compound	space group	system	theory	remark	result
a-InGaZnO4 at a low density of 4.75 g/cm³	-	O atom (of a hydroxyl; neighbours Zn at 1.91 Å (which has 3 O), Ga at 1.95 Å (4 O); H at 0.972 Å; 0.97 Å from the defect) at interstitial H (charge +1; as a hydroxyl; nearest metals Zn at 2.4 Å, Ga at 2.5 Å, Zn at 2.7 Å, Zn at 3.3 Å and Zn at 3.3 Å)	r2SCAN meta-GGA	such values missed their lab check; a learned potential made the glass; includes a lasting rearrangement of the glass	¹⁷O C_Q 7.00 MHz; electric-field-gradient (EFG) asymmetry η 0.76
wurtzite BeO	P63mc	Si on Be's site, neutral, averaged over directions	HSE06 (partly with r²SCAN force constants) + T-matrix and Boltzmann transport	the same calculation in r2SCAN missed its lab check	defect concentration n_d that lowers κ_L by 10% at 300 K 4.5e+18 cm^-3; defect concentration n_d that lowers κ_L by 50% at 300 K 4.9e+19 cm^-3
substitutional N on the O site in amorphous In-Ga-O (In:Ga = 1:1)	-	O site, d(Ga–O) = 1.88, 1.93 Å and d(In–O) = 2.17 Å in the defect-free cell	HISS	a learned potential made the glass; not checked against measurements, and a related check on crystals missed; one site in one model	energy of reaction of ½N2 with the oxygen vacancy of charge 0 to give a filled site of charge -1 (Fermi level at the bottom of the conduction band, negative if energetically favourable) -0.30 eV; energy of reaction of ½N2 with the oxygen vacancy of charge +2 to give a filled site of charge -1 (Fermi level at the bottom of the conduction band, negative if energetically favourable) -0.20 eV
wurtzite zinc monoxide	-	complex of H in an interstitial position and Ag incorporated on the Zn sublattice, charge 0, Cs symmetry, local vibrational mode: the 3rd highest of 4, a bend or wag of H across its bond to O	RPBE at r²SCAN's lattice	-	harmonic wavenumber ν̃ 703 cm^-1
solution-phase equilibrium NO3⁻ + [Ru(H2O)6]²⁺ ⇌ [Ru(NO3)(H2O)5]⁺ + H2O (solvent: water)	-	ligand, in any protonation state: nitrate	ωB97M-V/SMD//B3LYP-D4 with no outer waters	this method missed its lab check; the method's mean absolute error on like measurements is 8.1 log units	log10 of the complex formation constant at 25 °C 4.3; standard reaction Gibbs energy at 25 °C -24.5 kJ mol⁻¹
H–Si(100)(2×1) with one Si–H bond per dimer atom	-	band of the bend of SiH bonded to three Si (2 modes per cell) at the reacting site before the step Si-H* + HfCl4 → Si-HfCl3* + HCl, 1.2 nm² surface cell	r²SCAN+rVV10	-	lowest harmonic frequency in the band 613 cm^-1; ν̃_harm of the band's highest-wavenumber component 621 cm^-1
gaseous AgCl(N2)⁻	-	doublet, in loosely held pieces, anion of: chloro(dinitrogen)silver	ωB97X-D3(BJ)	-	harmonic wavenumber of normal mode 1 of 6 in order of increasing frequency 24 cm^-1; harmonic wavenumber of normal mode 2 of 6 in order of increasing frequency 47 cm^-1; harmonic wavenumber of normal mode 3 of 6 in order of increasing frequency 63 cm^-1; harmonic wavenumber of normal mode 4 of 6 in order of increasing frequency 68 cm^-1; harmonic wavenumber of normal mode 5 of 6 in order of increasing frequency 223 cm^-1; harmonic wavenumber of normal mode 6 of 6 in order of increasing frequency 2496 cm^-1
gaseous Al(OiPr)	-	name: isopropoxoaluminium	binary-encounter-Bethe (BEB) theory on Hartree-Fock orbitals with an ωB97M-V threshold	not checked against measurements	maximum total ionisation cross section by electron impact 12.4 Å²; electron energy at which the ionization cross section peaks 71 eV
first intermediate in the aqueous cleavage of the Si-N bond of Si(OSiH3)2(NH2)-NHSiH3 (a cluster model of silicon oxynitride) by acid hydrolysis with H3O⁺	-	3 further explicit waters, etchant at 1 mol/L, associative path; at this point: adduct	ωB97M-V/SMD//B3LYP-D4	-	Wiberg bond index of the Si–N bond to the leaving group 0.76; IAO net charge q(Si) of the central atom 1.82 e; partial charge on the leaving nitrogen from intrinsic atomic orbital analysis -1.17 e
Cl adsorbed on clean Al(100), coverage 0.8 nm⁻²	-	reaction HCl(g) → Cl(surface) + 1/2 H2(g), 1.27 nm² supercell	rev-vdW-DF2//r²SCAN+rVV10	r2SCAN+rVV10 missed its lab check	ΔE_r averaged over coverage from 0 to this value -1.21 eV
the gas-phase ion-pair formation e⁻ + SF6 → SF5⁺ + F⁻ + e⁻	-	-	r²SCAN-D4//ωB97X-D3(BJ)	not checked against measurements	thermochemical threshold E_th(0 K) 10.72 eV
gas-phase dissociation TiCl(OEt)⁺ → TiCl⁺ + OEt	-	-	ωB97M-V//ωB97X-D3(BJ)	not checked against measurements; unsure, as CCSD(T) disagrees; a structure keeps a stray imaginary mode	reaction energy for dissociation at 0 K 4.58 eV